Calculations on TiSSe (P63mc) with HSE06+D3(BJ) (remark: doubtful) yield a calculated E_gap of 0.26 eV.